TiOF$_2$ [C2, no. 5]; r²SCAN; high-frequency dielectric constant: 3.67; min. optical phonon freq.: 86 1/cm; maximum zone-center phonon frequency with LO-TO splitting: 1020 1/cm; maximum refractive index n over all polarization directions: 2.15; largest principal value of Z*(Ti): 7.45 e
LaInTe$_2$ [R$\bar{3}$m, no. 166]; r²SCAN; high-frequency dielectric constant: 9.83